Calculated properties

According to DD-r²SCANH+SOC, tetrabromomethane (I-42m) has an E_onset (α = 10 μm⁻¹) of 6.951 eV, a reflectivity R(λ = 589 nm) of 7.318 %, an index of refraction n for 589 nm light of 1.742, an optical extinction coefficient at a wavelength of 589 nm of 0.000, an index of refraction n for 193 nm light of 2.146 and an optical extinction coefficient at a wavelength of 193 nm of 0.069. As measured, CBr4 (monoclinic, C2/c) has a refractive index of 1.726 (at 589 nm, greatest principal value).
According to evGW@r²SCAN, HfO2 (Pa-3) has an E_onset (α = 10 μm⁻¹) of 7.080 eV, a reflectivity R(λ = 589 nm) of 12.07 %, an index of refraction n for 589 nm light of 2.065, an optical extinction coefficient at a wavelength of 589 nm of 0.000, an index of refraction n for 193 nm light of 2.606 and an optical extinction coefficient at a wavelength of 193 nm of 0.000. When HfO2 (phase not stated) is measured, the refractive index is 1.95 (infrared).
According to r²SCAN, Cu2AlGaSe4 (I-4) has an E_onset (α = 10 μm⁻¹) of 2.093 eV, a reflectivity R(λ = 589 nm) of 31.38 %, an index of refraction n for 589 nm light of 3.472, an optical extinction coefficient at a wavelength of 589 nm of 0.491, an index of refraction n for 193 nm light of 2.539 and an optical extinction coefficient at a wavelength of 193 nm of 1.794.
According to rev-vdW-DF2, TiSeS4 (P2/m) (-1.2% biaxial strain parallel to (100)) has an E_onset (α = 10 μm⁻¹) of 0.958 eV, a reflectivity R(λ = 589 nm) of 40.87 %, an index of refraction n for 589 nm light of 3.534, an optical extinction coefficient at a wavelength of 589 nm of 1.830, an index of refraction n for 193 nm light of 0.681 and an optical extinction coefficient at a wavelength of 193 nm of 1.758.
At the PBE0-1/3 level, Ir8Te5S7 (P1) (+2.4% biaxial strain parallel to (001)) shows an E_onset (α = 10 μm⁻¹) of 2.119 eV, a reflectivity R(λ = 589 nm) of 44.29 %, an index of refraction n for 589 nm light of 4.940, an optical extinction coefficient at a wavelength of 589 nm of 0.431, an index of refraction n for 193 nm light of 2.059 and an optical extinction coefficient at a wavelength of 193 nm of 2.258.
According to PBEsol, LaBi2O4Cl (P4/mmm) (+1% biaxial strain parallel to (001)) has an E_onset (α = 10 μm⁻¹) of 3.352 eV, a reflectivity R(λ = 589 nm) of 21.26 %, an index of refraction n for 589 nm light of 2.708, an optical extinction coefficient at a wavelength of 589 nm of 0.084, an index of refraction n for 193 nm light of 1.760 and an optical extinction coefficient at a wavelength of 193 nm of 1.919.
At the DD-r²SCANH level, AgAlO2 (P63/mmc) shows an E_onset (α = 10 μm⁻¹) of 4.860 eV, a reflectivity R(λ = 589 nm) of 13.38 %, an index of refraction n for 589 nm light of 2.153, an optical extinction coefficient at a wavelength of 589 nm of 0.000, an index of refraction n for 193 nm light of 2.073 and an optical extinction coefficient at a wavelength of 193 nm of 2.089.
According to SOGGA, thortveitite-type magnesium diarsenate (C2/m) has an E_onset (α = 10 μm⁻¹) of 4.747 eV, a reflectivity R(λ = 589 nm) of 9.354 %, an index of refraction n for 589 nm light of 1.881, an optical extinction coefficient at a wavelength of 589 nm of 0.000, an index of refraction n for 193 nm light of 1.959 and an optical extinction coefficient at a wavelength of 193 nm of 0.506.
According to HSE06, LiCa2AgCl6 (R3) (at 2 GPa) has an E_onset (α = 10 μm⁻¹) of 6.853 eV, a reflectivity R(λ = 589 nm) of 7.327 %, an index of refraction n for 589 nm light of 1.742, an optical extinction coefficient at a wavelength of 589 nm of 0.000, an index of refraction n for 193 nm light of 2.163 and an optical extinction coefficient at a wavelength of 193 nm of 0.054.
At the r²SCAN level, CaSiP2O8 (C2/c) shows an E_onset (α = 10 μm⁻¹) of 8.002 eV, a reflectivity R(λ = 589 nm) of 6.383 %, an index of refraction n for 589 nm light of 1.676, an optical extinction coefficient at a wavelength of 589 nm of 0.000, an index of refraction n for 193 nm light of 1.866 and an optical extinction coefficient at a wavelength of 193 nm of 0.000.
At the HSE06 level, Sr2HgGe (Fm-3m) shows an E_onset (α = 10 μm⁻¹) of 0.512 eV, a reflectivity R(λ = 589 nm) of 68.94 %, an index of refraction n for 589 nm light of 1.708 and an index of refraction n for 193 nm light of 0.961.
At the PBEsol level, CaPb4Se5 (I4/m) (keeping the CaPb4S5 lattice) shows an E_onset (α = 10 μm⁻¹) of 1.208 eV, a reflectivity R(λ = 589 nm) of 51.89 %, an index of refraction n for 589 nm light of 5.415, an optical extinction coefficient at a wavelength of 589 nm of 1.967, an index of refraction n for 193 nm light of 0.929 and an optical extinction coefficient at a wavelength of 193 nm of 2.213.
According to HSE12, NaCd2InS4 (Cm) (keeping the AgCd2InS4 lattice) has an E_onset (α = 10 μm⁻¹) of 4.046 eV, a reflectivity R(λ = 589 nm) of 14.54 %, an index of refraction n for 589 nm light of 2.233, an optical extinction coefficient at a wavelength of 589 nm of 0.000, an index of refraction n for 193 nm light of 2.345 and an optical extinction coefficient at a wavelength of 193 nm of 1.150.
According to HSEsol, Tl2ZnF4 (I4/mmm) (+1% biaxial strain parallel to (001)) has an E_onset (α = 10 μm⁻¹) of 5.072 eV, a reflectivity R(λ = 589 nm) of 8.841 %, an index of refraction n for 589 nm light of 1.846, an optical extinction coefficient at a wavelength of 589 nm of 0.000, an index of refraction n for 193 nm light of 1.972 and an optical extinction coefficient at a wavelength of 193 nm of 1.133.
At the TASK level, K2LiAlH6 (Fm-3m) shows an E_onset (α = 10 μm⁻¹) of 7.211 eV, a reflectivity R(λ = 589 nm) of 6.021 %, an index of refraction n for 589 nm light of 1.650, an optical extinction coefficient at a wavelength of 589 nm of 0.000, an index of refraction n for 193 nm light of 2.092 and an optical extinction coefficient at a wavelength of 193 nm of 0.007.
At the PBEsol level, MgLi2SiS4 (C2) shows an E_onset (α = 10 μm⁻¹) of 4.134 eV, a reflectivity R(λ = 589 nm) of 15.73 %, an index of refraction n for 589 nm light of 2.314, an optical extinction coefficient at a wavelength of 589 nm of 0.000, an index of refraction n for 193 nm light of 2.418 and an optical extinction coefficient at a wavelength of 193 nm of 1.456.
According to HSE06, MgPb3S3Se (R3m) has an E_onset (α = 10 μm⁻¹) of 2.459 eV, a reflectivity R(λ = 589 nm) of 37.16 %, an index of refraction n for 589 nm light of 4.111, an optical extinction coefficient at a wavelength of 589 nm of 0.210, an index of refraction n for 193 nm light of 1.149 and an optical extinction coefficient at a wavelength of 193 nm of 1.682.
According to mBEEF, gamma-germanium monotelluride (Pnma) has an E_onset (α = 10 μm⁻¹) of 0.747 eV, a reflectivity R(λ = 589 nm) of 70.30 %, an index of refraction n for 589 nm light of 4.183, an optical extinction coefficient at a wavelength of 589 nm of 5.428, an index of refraction n for 193 nm light of 1.353 and an optical extinction coefficient at a wavelength of 193 nm of 1.659. Experiment gives GeTe (distorted rock-salt, R3m) a refractive index of 6 (electronic part, low-frequency (long-wavelength) limit).
According to LAK, gallium(II) bromide (C2/m) (under 1.5 GPa pressure) has an E_onset (α = 10 μm⁻¹) of 3.626 eV, a reflectivity R(λ = 589 nm) of 13.67 %, an index of refraction n for 589 nm light of 2.173, an optical extinction coefficient at a wavelength of 589 nm of 0.000, an index of refraction n for 193 nm light of 2.132 and an optical extinction coefficient at a wavelength of 193 nm of 0.965.
At the SCAN+rVV10 level, paratellurite (tellurium(IV) oxide) shows an E_onset (α = 10 μm⁻¹) of 3.560 eV, a reflectivity R(λ = 589 nm) of 18.55 %, an index of refraction n for 589 nm light of 2.513, an optical extinction coefficient at a wavelength of 589 nm of 0.000, an index of refraction n for 193 nm light of 1.930 and an optical extinction coefficient at a wavelength of 193 nm of 1.482. Experiment gives it a refractive index of 2.35.
At the GW (G0W0 from r²SCAN) level, BaZrO3 (I4/mcm) (+6.75% shear strain between [100] and [001]) shows an E_onset (α = 10 μm⁻¹) of 5.482 eV, a reflectivity R(λ = 589 nm) of 13.16 %, an index of refraction n for 589 nm light of 2.139, an optical extinction coefficient at a wavelength of 589 nm of 0.000, an index of refraction n for 193 nm light of 2.777 and an optical extinction coefficient at a wavelength of 193 nm of 0.557.
At the HSE06 level, Ag3SnF7 (R3m) shows an E_onset (α = 10 μm⁻¹) of 4.403 eV, a reflectivity R(λ = 589 nm) of 6.373 %, an index of refraction n for 589 nm light of 1.675, an optical extinction coefficient at a wavelength of 589 nm of 0.000, an index of refraction n for 193 nm light of 1.631 and an optical extinction coefficient at a wavelength of 193 nm of 0.427.
At the r²SCAN level, Ag2ZnSnSTe3 (Cm) (-2% biaxial strain parallel to (001)) (remark: doubtful: so small a gap may close between the k-points) shows an E_onset (α = 10 μm⁻¹) of 1.766 eV, a reflectivity R(λ = 589 nm) of 28.71 %, an index of refraction n for 589 nm light of 3.119, an optical extinction coefficient at a wavelength of 589 nm of 0.731, an index of refraction n for 193 nm light of 1.701 and an optical extinction coefficient at a wavelength of 193 nm of 2.119.
According to mBJ, Y2TaNbO8 (P2) has an E_onset (α = 10 μm⁻¹) of 5.122 eV, a reflectivity R(λ = 589 nm) of 12.36 %, an index of refraction n for 589 nm light of 2.084, an optical extinction coefficient at a wavelength of 589 nm of 0.000, an index of refraction n for 193 nm light of 2.568 and an optical extinction coefficient at a wavelength of 193 nm of 0.837.